r2SCAN+rVV10 predicts that a Pca2_1 Hf0.5Zr0.5O2 (001) slab in vacuum (6 cation layers) (P ∥ c, Hf/Zr layer-ordered, 1×2 supercell, passivated by 2 OH⁻ on the +P face and 2 H⁺ on the −P face, 1 Mg_Hf + 1 V_O per 53 Å², dopants in the top cation layer of the +P face) (remark: this method missed its lab check; the doped film is only metastable with the dopants in the middle; includes a rearrangement of a face with the dopants in the middle) has a segregation energy from the film's middle (negative if favorable) of -0.718 eV per Mg.